Simulation summary

We ran r2SCAN on Cu substituting for Pd (site 1 of 7) in Pd14ZnAs [Amm2] (1 in 28) and found that its lattice parameter a is 8.916 Å, its unit-cell edge length b is 5.768 Å, its cell length c is 9.216 Å, its average bond length at the dopant site (12 nearest neighbors) is 2.772 Å and its lattice volume change on a per-atom basis is -0.665 %. When NiCu3Ir4 [Fmm2] is calculated with PBEsol, the cell volume per atom is 13 Å³/atom. We ran SCAN on MoTi5Si4 [P4/m] (remark: doubtful: it includes the strain energy of another functional's geometry) and found that its formation energy per atom is -0.8 eV per atom. When Ni6SiS2 [I4mm] is calculated with LDA, the density of states N(E) averaged over approximately EF ± 0.4 eV is 0.637 states/eV per atom. When In3SnBi [P21/m] is calculated with PBEsol (remark: without LO-TO splitting), the top zone-centre optical mode is 113 cm-1. When the (010) surface of SrNi5P2 [Immm] (12.9 Å film) is calculated with r2SCAN, the density of states N(E) averaged over approximately EF ± 0.2 eV is 0.661 states/eV per atom. We ran LDA on a neutral Al vacancy (site 1 of 2) in ScAlN2 [P2/m] (48-atom cell, from the pure elements) (remark: doubtful: it includes the strain energy of another functional's geometry) and found that its E_f is 7.7 eV. When the V_{Al}^0 defect (site 3 of 3) in Al8CoHf2 [P4/mmm] (33-atom supercell, elemental reference states) is calculated with PBEsol, the E_f is 2.0 eV. We ran PBEsol on a (101) slab of Cr3B2 [P4/mbm] (5.1 Å thick film) (remark: doubtful) and found that its work function is 4.2 eV. When the Ta_{W} defect in K3HWOS4 [Pmn2_1] (substitution level 1/4) is calculated with TM, the net μ_spin per cell is 0.993 μB and the max. atomic spin moment ms is 0.170 μB. We ran r²SCAN+SOC on a (010) slab of NbMo2TiC4 [C2/m] (4.6 Å thick film) and found that its work function is 4.1 eV. When ZnPtBa [P-6m2] is calculated with MACE-MPA-0 (machine-learned potential), the isotropic shear modulus μ (Hill approximation) is 19.61 GPa, the VRH Young's modulus is 51.91 GPa, the stiffness matrix element C11 is 86.02 GPa, the stiffness matrix element C12 is 54.29 GPa, the stiffness matrix element C13 is 31.51 GPa and the stiffness matrix element C33 is 56.23 GPa. When the Sn_{Sb}^0 defect in SnMnSb2O8 [Cmmm] (periodic cell with 24 atoms) is calculated with PBEsol+DMFT (remark: not the ground state), the maximum dynamically screened moment of a d shell in the paramagnetic state is 4.794 μB and the largest instantaneous d-shell moment m_inst is 4.815 μB. When the V_{Ti}^0 defect in ordered Zr0.5Ti0.5GeTe [P4mm] (periodic cell with 24 atoms) is calculated with HSE06, the calculated energy separation between the highest filled and lowest empty states is 0.000 eV. We ran r2SCAN on a (001) slab of NiPt2 [I4/mmm] (16.5 Å thick film) and found that its E_surf is 1.8 J/m2. When the V_{Zr}^0 defect (site 1 of 5) in Al3Zr12Hf [P4/mmm] (periodic cell with 32 atoms) is calculated with HSEsol, the density of states N(E) averaged over approximately EF ± 0.4 eV is 0.821 states/eV per atom. When CuRh3Sc4 [P4/mmm] is calculated with PBEsol, the cell volume per atom is 16 Å³/atom. When a (10-10) slab of LaLi3As2 [P-3m1] (14.9 Å thick film) is calculated with HSE06, the calculated bandgap energy is 0.9 eV. We ran HSE06 on a (110) slab of AgNiTi [I4mm] (6.7 Å thick film) (remark: doubtful: it includes the strain energy of another functional's geometry) and found that its E_surf is 1.7 J/m2. We ran HISS on the (100) surface of Cs2TlVSe4 [I-42m] (8.4 Å film) and found that its IP is 6.0 eV. We ran r2SCAN on a (10-10) slab of CoIr [P-3m1] (6.9 Å thick film) and found that its total magnetic moment per atom is 1.1 μB/atom. When the V_{Ge}^0 defect in Al6CoGe2 [P31m] (periodic cell with 27 atoms) is calculated with r2SCAN, the density of states N(E) averaged over approximately EF ± 0.4 eV is 0.305 states/eV per atom. We ran LDA on a (110) slab of SnAuMg2 [P4/mmm] (13.8 Å thick film) and found that its work function is 4.2 eV. When a (110) slab of Pd2B [Pnnm] (6.9 Å thick film) is calculated with HSE06, the calculated bandgap energy is 0.0 eV.